When SrY2Te4 [P2/m] is calculated with SCAN, the heat of formation is -1.71 eV/atom.